Simulation summary

Crystal	System	Functional	Substitutional energy [eV]
Hf3TiTe8	selenium substitutional on tellurium (SeTe) (next to 3 Hf) in a sheet, substituted fraction x = 1/24	DFT-PBEsol	-0.79